DFT results

r2SCAN+rVV10 gives SiHCl$_3$(ads) on clean Pd(111) (molecularly adsorbed at 0.95 per nm²) (remark: at best metastable, as a reacted form is lower in r2SCAN+rVV10) a shortest Cl-Pd bond length between adsorbate and surface of 2.82 Å, a largest change in Si-Cl bond length on adsorption of 0.007 Å and a largest change in Si-H bond length on adsorption of 0.000 Å.